Computed values

- monoclinic zirconium(IV) oxide, chromium replacing zirconium (CrZr), charge +1, spin 1/2, about C1 symmetry, nucleus: O with 1 Cr at 1.62 Å and 2 Zr at 2.43 to 2.58 Å, 1.62 Å from the atom with the most spin: DFT-HSE06 ¹⁷O isotropic hyperfine coupling constant 14.4 MHz, axial component of the ¹⁷O hyperfine tensor, (A∥ − A<sub>iso</sub>)/2 -8.09 MHz, quadrupolar coupling constant χ of oxygen-17 1.04 MHz, asymmetry parameter η 0.87, Voronoi spin population of the atom -0.167 electrons, site-projected net spin of s character (PAW sphere) -0.003 electrons
- low quartz (silicon(IV) oxide), complex formed by hafnium replacing silicon and interstitial copper (Hf<sub>Si</sub>–Cu<sub>i</sub>), charge +2, spin 1/2, about C1 symmetry, nucleus: O with 2 Si at 1.65 to 1.66 Å and 1 Cu at 2.24 Å, 2.24 Å from the atom with the most spin: r2SCAN on HSE06 geometries (remark: in a test radical the isotropic part was over 25% off the all-electron value) ¹⁷O isotropic hyperfine coupling constant -21.8 MHz, axial component of the ¹⁷O hyperfine tensor, (A∥ − A<sub>iso</sub>)/2 -7.58 MHz
- monoclinic hafnium(IV) oxide in P2<sub>1</sub>/c, vanadium replacing hafnium, charge -1, spin 1, about C1 symmetry, nucleus: O with 3 Hf at 2.12 to 2.18 Å and 1 V at 2.30 Å, 2.3 Å from the atom with the most spin: PBEsol on HSE06 geometries ¹⁷O isotropic hyperfine coupling constant 1.60 MHz, axial component of the ¹⁷O hyperfine tensor, (A∥ − A<sub>iso</sub>)/2 1.24 MHz, quadrupolar coupling constant χ of oxygen-17 -0.49 MHz, Voronoi spin population of the atom 0.000 electrons
- alpha-Al2O3 in R-3c, C on Al's site next to Ca on Al's site, charge -3, spin 1/2, about C1 symmetry, nucleus: O with 3 Al at 1.75 to 1.83 Å, 2.4 Å from the atom with the most spin: DD-PBE0 on HSE06 geometries ¹⁷O isotropic hyperfine coupling constant -53.6 MHz, axial component of the ¹⁷O hyperfine tensor, (A∥ − A<sub>iso</sub>)/2 -9.83 MHz, quadrupolar coupling constant χ of oxygen-17 3.53 MHz, Voronoi spin population of the atom 0.060 electrons
- cubic diindium trioxide, phosphorus replacing oxygen (PO), charge +2, spin 1/2, about C1 symmetry, nucleus: O with 4 In at 2.13 to 2.25 Å, 2.95 Å from the atom with the most spin: r2SCAN on HSE06 geometries (remark: this charge is never the stable one; in a test radical the isotropic part was over 25% off the all-electron value) ¹⁷O isotropic hyperfine coupling constant -15.0 MHz, axial component of the ¹⁷O hyperfine tensor, (A∥ − A<sub>iso</sub>)/2 -8.61 MHz
- ordered Hf<sub>0.5</sub>Zr<sub>0.5</sub>O<sub>2</sub> in Pc, complex formed by aluminum replacing hafnium and silicon replacing hafnium (AlHf–SiHf), polar orthorhombic phase, Hf and Zr in alternate (001) planes, charge 0, spin 1/2, about C1 symmetry, nucleus: O with 1 Hf at 2.05 Å, 1 Al at 2.08 Å, 1 Zr at 2.17 Å and 1 O at 2.19 Å, 2.19 Å from the atom with the most spin: DFT-HSE06 (remark: a lower, rearranged state exists) ¹⁷O isotropic hyperfine coupling constant -76.7 MHz, axial component of the ¹⁷O hyperfine tensor, (A∥ − A<sub>iso</sub>)/2 -45.5 MHz, quadrupolar coupling constant χ of oxygen-17 -3.26 MHz, asymmetry parameter η 0.38, Voronoi spin population of the atom 0.274 electrons, site-projected net spin of s character (PAW sphere) 0.011 electrons
- cubic yttrium sesquioxide, complex formed by fluorine replacing oxygen and fluorine replacing oxygen (FO–FO), charge -1, spin 1/2, about C1 symmetry, nucleus: O with 4 Y at 2.22 to 2.28 Å, 3.97 Å from the atom with the most spin: r2SCAN on HSE06 geometries (remark: in a test radical the isotropic part was over 25% off the all-electron value) ¹⁷O isotropic hyperfine coupling constant -16.1 MHz, axial component of the ¹⁷O hyperfine tensor, (A∥ − A<sub>iso</sub>)/2 -3.82 MHz
- rocksalt magnesium monoxide, hafnium replacing magnesium (HfMg), charge +1, spin 1/2, about D4h symmetry, nucleus: O with 6 Mg at 2.08 to 2.11 Å, 4.71 Å from the atom with the most spin, mean of 8 alike: r2SCAN on HSE06 geometries (remark: in a test radical the isotropic part was over 25% off the all-electron value) ¹⁷O isotropic hyperfine coupling constant -1.64 MHz, axial component of the ¹⁷O hyperfine tensor, (A∥ − A<sub>iso</sub>)/2 -0.23 MHz